Computed values

Within GGA-PBE, ScInAlN3 [P3m1] is found to have a hole effective mass (harmonic mean over directions) of 0.716 m_e. Ge5PbSi4 [I-4m2, tetragonal] (under biaxial strain of -1% in the (001) plane) was studied in r²SCAN, where its computed VBM–CBM gap equals 0.21 eV. Cd5ZnS6 [R3] was studied in PBE+D3(BJ), where its electron effective mass m* equals 0.14 m_e. defect chalcopyrite Al2HgSe4 (under biaxial strain of -3% in the (110) plane) was studied in GGA-PBEsol (remark: without LO-TO splitting), where its highest optical phonon frequency at Γ equals 381 cm-1. t-O2Zr (-1.6% uniaxial deformation along [100]) was studied in HSE06@PBE, where its computed smallest valence-to-conduction band gap at the same k-point equals 6.164 eV. When O2Zr (tetragonal, P42/nmc) is measured, the smallest direct gap is 5.87 eV (film, nanostructure, 5 nm layers in Al2O3 nanolaminate, Al2O3 absorption subtracted, optical transmission and reflection). P2S6Zr [Fdd2, orthorhombic] (with the lattice vectors of TiP2S6) was studied in r²SCAN (remark: doubtful), where its electron effective mass m* equals 1.31 m_e. An atomically thin sheet of MoReS4 was studied in rSCAN, where its enthalpy of formation equals -0.69 eV atom⁻¹. MgSiAs2 [R-3m] was studied in GGA-PBE, where its V/N equals 19.5 Å3/atom. An atomically thin sheet of S6SnTiZr was studied in PBE+rVV10L, where its enthalpy of formation equals -1.03 eV atom⁻¹. Within GGA-PBEsol, rhombohedral FOY (under biaxial strain of +1.2% in the (0001) plane) is found to have an electron effective mass m* of 1.33 m_e. Within HSE, layered perovskite O4Sr2Ti is found to have a computed smallest valence-to-conduction band gap at the same k-point of 3.610 eV. Within EAM (force field), AgCuAl [P3m1] (at 6 GPa) is found to have a lowest zone-centre optic mode frequency (negative when imaginary) of 82.26 cm-1. ordered CdSe0.2Te0.8 [I-4, tetragonal] (+4.5% uniaxial deformation along [110]) was studied in GGA-PBEsol, where its unit-cell edge length c equals 6.224 Å, its volumetric mass density equals 5.805 g/cm3, its avg. NN distance r_NN equals 2.729 Å, its shortest Te–neighbor distance in the first coordination shell equals 2.798 Å, its d_max from Te to its first coordination shell equals 2.823 Å and its mean lateral strain ε_lat equals -1.655 %. Within LDA, alpha-PbO2-type SnO2 [Pbcn] is found to have a lowest zone-centre optic mode frequency (negative when imaginary) of 138.8 cm-1, an average ε_∞ of 4.593 and a polarization-averaged long-wavelength refractive index of 2.143. As measured, SnO2 (cassiterite, P42/mnm) has a refractive index of 1.9968 (at 589 nm, anisotropic crystal). As measured, SnO2 (rutile, P42/mnm) has an electronic permittivity of 3.9. K4P2Pb [R-3m, rhombohedral] was studied in SevenNet-l3i5 (machine-learned potential), where its isotropic shear modulus μ (Hill approximation) equals 6.56 GPa, its E_VRH equals 16.80 GPa, its c11 equals 24.16 GPa, its c12 equals 9.65 GPa, its c13 equals 7.18 GPa and its c33 equals 19.43 GPa. PtIn2 [Fm-3m] (+2% biaxial strain in the (001) plane) was studied in GGA-PBEsol (remark: without LO-TO splitting), where its highest optical phonon frequency at Γ equals 146 cm-1. GeO6PbTi2 [P4mm, tetragonal] was studied in MACE-MPA-0 (machine-learned potential), where its lowest zone-centre optic mode frequency (negative when imaginary) equals 21.68 cm-1. Mo3S8Zr [Pmm2, orthorhombic] (under biaxial strain of -2.4% in the (010) plane) was studied in PBE+D3(BJ), where its d_max from Zr to its first coordination shell equals 2.529 Å and its ε_⊥ (normal to the (010) plane) equals 0.882 %. Within PBE+U, Cu2O10Se2Tl [C2/m, monoclinic] is found to have a maximum atom-resolved spin moment of 0.368 Bohr magnetons. Within SCAN, AlAs3In2 [I-4m2, tetragonal] (with the lattice vectors of In2AlP3) is found to have a computed smallest valence-to-conduction band gap at the same k-point of 1.284 eV. SnSrHf2O6 [P4/mmm] was studied in revPBE (remark: doubtful), where its electron effective mass m* equals 0.86 m_e. beta-N4Si3 (under biaxial strain of -1.6% in the (0001) plane) was studied in HSE, where its computed VBM–CBM gap equals 5.47 eV. When unstrained N4Si3 (amorphous) is measured, the band gap is 5.0 eV (stoichiometric). Al3N2P [P3m1, trigonal] was studied in PET-OMat-S (machine-learned potential), where its isotropic shear modulus μ (Hill approximation) equals 71.16 GPa, its E_VRH equals 180.3 GPa, its c11 equals 213.8 GPa, its c12 equals 71.67 GPa, its c13 equals 83.27 GPa and its c33 equals 265.5 GPa. Hf3O8Si [P-43m, cubic] (with the lattice vectors of Hf3TiO8) was studied in MACE-MPA-0+D3(BJ) (machine-learned potential), where its polycrystalline P-wave velocity equals 6.134 km/s, its transverse acoustic velocity v_T in polycrystalline form equals 3.099 km/s and its elastic Debye temperature θ_D equals 469.4 K. BaZr3O6 [R32] (at 5 GPa) was studied in GGA-PBEsol, where its V/N equals 13.2 Å3/atom. InO6Sc3 [R3, rhombohedral] (under biaxial strain of -1% in the (0001) plane) was studied in GGA-PBE, where its a equals 5.364 Å, its unit-cell edge length c equals 14.64 Å, its volumetric mass density equals 4.720 g/cm3, its avg. NN distance r_NN equals 2.075 Å, its shortest Sc–neighbor distance in the first coordination shell equals 2.062 Å and its d_max from Sc to its first coordination shell equals 2.216 Å. O7P2Si [P63/m, hexagonal] (initialized in the P63 phase) was studied in revPBE (remark: doubtful: it includes the strain energy of another functional's geometry), where its enthalpy of formation equals -2.02 eV atom⁻¹. InMo3Te3 [P63/m, hexagonal] was studied in HSE, where its computed VBM–CBM gap equals 0.00 eV. As measured, it has a band gap of 0 eV (a metal, no gap). CNZr3 [R-3, rhombohedral] (under biaxial strain of -1% in the (0001) plane) was studied in PET-OMat-S (machine-learned potential), where its strain energy per atom equals 2.980 meV per atom and its average in-plane normal stress (+ tensile, − compressive) equals -3.296 GPa. Within GGA-PBEsol, La2Ta2O9 [C2/m] is found to have an a of 15.48 Å, a unit-cell parameter b of 3.877 Å, a unit-cell edge length c of 6.689 Å, a volumetric mass density of 6.828 g/cm3, an avg. NN distance r_NN of 2.004 Å and an interaxial angle β in the conventional cell of 108.3 deg. Within GGA-PBE, Ge3Ni5 [C2/c, monoclinic] is found to have a density of states N(E) averaged over approximately E_F ± 0.4 eV of 0.528 states/eV per atom. GaInN4Y2 [P-42m, tetragonal] was studied in WC, where its V/N equals 15.6 Å3/atom.